Calculated properties

BaCaRuGaO6 (F-43m) by MVS (remark: not the ground state) => largest spin moment on one atom 2.045 μB